DFT results

| compound | symmetry | system | method | density of states N(E) averaged over approximately EF ± 0.4 eV [states/eV per atom] |
|---|---|---|---|---|
| Ir₂La₃ | R3̄ | Sr dopant on a La site (Sr_La) (10-fold site), 11.1% Sr-doped | WC | 0.687 |